crystal, symmetry, system, theory, atomic volume [Å³ per atom]
La3Pb7, Cmmm, -, PET-OMat-S (machine-learned potential), 31.5
CNVW, P3m1, +0.8% uniaxial strain along [1-100], MACE-MPA-0 (machine-learned potential), 9.6